O_i in amorphous InGaZnO₄ with a low mass density of 4.75 g/cm³, at a site where it rests at charge 0 as a peroxide ion, with O bonded to Ga at 1.91 Å, Zn at 2.03 Å, and O bonded to Ga at 1.89 Å, Zn at 2.20 Å by DFT (r2SCAN) (remark: a learned potential made the glass; not checked against measurements, and a related check on crystals missed; a single hole may be bound too weakly; one site in one model; a lower form of another sort isn't counted) => correlation energy U including structural relaxation -0.40 eV